Calculated properties

Formula & Symmetry & System & Theory & Remark & Result \\
\hline
AlGeSe & R$\bar{3}$m, no. 166 & - & HSE06 with spin-orbit coupling where it matters, over all directions & - & electron effective mass 0.54 m_e \\
tetragonal GeO$_2$(110) with a Pt(111) overlayer, coincidence cell 3 & - & - & r2SCAN+rVV10 & this method failed a lab check: work of separation & work of separation 1.13 J/m² \\
Si(111) with a KBr(100) overlayer & - & - & r2SCAN+rVV10 & - & shortest distance across 2.45 Å \\
Pbam PbZrO3(011) on P212121 BaGeO3(001) & - & - & r2SCAN+rVV10 with HSE06 band edges & - & valence offset (film less substrate) 1.10 eV; conduction offset (film less substrate) -0.874 eV \\
NaCl(100)/tetragonal ZrO$_2$(001) interface & - & - & r2SCAN+rVV10 with HSE06 band edges & - & valence offset (film less substrate) 0.895 eV; conduction offset (film less substrate) 1.89 eV \\
Cmcm SrSn(010) on Im-3m W(110) & - & - & r2SCAN+rVV10 & - & work of separation 1.83 J/m²; shortest distance across 2.79 Å; contact potential -2.88 eV \\
Pm-3m NbRh3(111) on P63/mmc Tb(0001) & - & - & r2SCAN+rVV10 & - & work of separation 4.06 J/m²; shortest distance across 2.59 Å; contact potential 1.60 eV \\
In$_x$Ga$_{1-x}$P (x = 0.5625)/In$_x$Ga$_{1-x}$As (x = 0.5) interface on a (110) AlAs$_{0.6875}$Sb$_{0.3125}$ substrate & - & - & HSE06 + spin-orbit coupling & - & electron barrier from the first layer into the second -0.277 eV; hole barrier from the first layer into the second -0.420 eV; calculated first layer's gap 1.42 eV; calculated second layer's gap 0.722 eV \\
Im-3m Li(110) on P63/mmc Co(0001), fit 2 & - & - & r2SCAN+rVV10 & - & work of separation 2.20 J/m²; shortest distance across 2.41 Å; contact potential -1.74 eV \\
2D heterostructure LaOI/Bi$_2$Se$_3$ & - & - & HSE06 with r2SCAN's spin-orbit shift & - & calculated lower sheet's gap 0.915 eV; calculated upper sheet's gap 4.50 eV \\
BaF$_2$(110) (fluorite type)/Ir(111) interface & - & - & r2SCAN+rVV10 & - & spacing 2.18 Å \\
Ca$_3$Hg & Pnma, no. 62 & (010) facet & DFT-r2SCAN & - & surface energy 0.6 J/m2 \\
Mg$_2$TaN$_3$ & Cmc2$_1$, no. 36 & partner: Ag(001), face: (0 1 0) & DFT-r2SCAN & - & work of adhesion to Ag(001) by r2SCAN 1.25 J/m²; wetting ratio with Ag(001) by r2SCAN 0.63; energy of the interface with Ag(001) by r2SCAN 1.60 J/m² \\
LiGa(111)/Ge$_2$Sb$_2$Te$_5$(0001) interface & - & - & r2SCAN+rVV10 with HSE06 band edges & this method failed a lab check: a barrier's change between two metals on one substrate & electron barrier -0.205 eV; hole barrier 0.538 eV \\
monolayer α-In2Se3 (octahedral In down) on ZrSiTe & - & - & r2SCAN+rVV10 & - & unrelaxed work of separation 0.256 J/m²; spacing 3.51 Å; work function of the contact 4.92 eV; change of vacuum level on adding the sheet -0.938 eV \\
Pa-3 PtP2(100) on P42/nmc HfO2(001) & - & - & r2SCAN+rVV10 & - & work of separation 1.12 J/m²; shortest distance across 1.65 Å; interface dipole 0.855 eV \\
P63/mmc Zn(0001) on P63/mmc Ru(0001) & - & - & r2SCAN+rVV10 & - & work of separation 4.09 J/m²; shortest distance across 2.66 Å; contact potential -0.721 eV \\
P-3m1 CaCd2As2(10-11) on Pm-3m Mg3NF3(100) & - & - & r2SCAN+rVV10 with HSE06 band edges & - & valence offset (film less substrate) 2.75 eV; conduction offset (film less substrate) -1.83 eV \\
MgS(100) with a LaNi$_2$(100) overlayer & - & - & r2SCAN+rVV10 & this method failed a lab check: work of separation & work of separation 1.17 J/m² \\
cubic perovskite BaPaO$_3$ & - & - & DFT-r2SCAN & - & bulk modulus 125 GPa \\
I-42d SiO2(100) on Fm-3m MgS(100) & - & - & r2SCAN+rVV10 with HSE06 band edges & - & valence offset (film less substrate) -3.06 eV; conduction offset (film less substrate) 0.930 eV \\
bcc W(110) with a LuPd(110) overlayer & - & - & r2SCAN+rVV10 & - & work of separation 3.45 J/m²; shortest distance across 2.58 Å; contact potential -1.45 eV \\
CrB(010) with an Al(100) overlayer, coincidence cell 4 & - & - & r2SCAN+rVV10 & - & work of separation 5.04 J/m²; shortest distance across 2.31 Å; contact potential 0.223 eV \\
Ge0.9375Sn0.0625/MgS0.75Se0.125Te0.125 on In0.3125Ga0.6875As(110) & - & - & HSE06 + spin-orbit coupling & - & hole barrier from the first layer into the second 2.42 eV; calculated first layer's gap 0.181 eV; calculated second layer's gap 3.34 eV \\
ZnInAsTe & R3m, no. 160 & - & DFT-r2SCAN & - & shear modulus 26 GPa; Young's modulus 68 GPa \\
HfS3 on InSe & - & - & r2SCAN+rVV10 with HSE06 band edges & this method failed a lab check: barrier for holes & hole barrier from the lower sheet into the upper 0.0866 eV \\
monoclinic HfO$_2$(11$\bar{1}$)/Y$_2$SiO$_5$(10$\bar{1}$) interface & - & - & r2SCAN+rVV10 with HSE06 band edges & - & valence offset (film less substrate) 0.464 eV; conduction offset (film less substrate) -0.431 eV \\
P21/m PbTi3O7(001) on Fd-3m Si(111) & - & - & r2SCAN+rVV10 & - & shortest distance across 1.67 Å \\
Gd$_3$Ga$_5$O$_{12}$(110) with a TiN(100) overlayer & - & - & r2SCAN+rVV10 & - & shortest distance across 1.78 Å; interface dipole 0.0858 eV \\
tetragonal ZrO$_2$(101) with a 1T'-MoTe$_2$(001) overlayer & - & - & r2SCAN+rVV10 & - & shortest distance across 3.19 Å; interface dipole -0.507 eV \\
Sc$_2$O$_3$(110)/ScAlN$_2$(010) [wurtzite (10-10)] interface, coincidence cell 2 & - & - & r2SCAN+rVV10 with HSE06 band edges & - & valence offset (film less substrate) -1.95 eV; conduction offset (film less substrate) -0.479 eV \\
IrO$_2$(100)/ZrGeTe$_4$(010) interface & - & - & r2SCAN+rVV10 with HSE06 band edges & this method failed a lab check: a barrier's change between two metals on one substrate & electron barrier 0.571 eV; hole barrier 0.0669 eV \\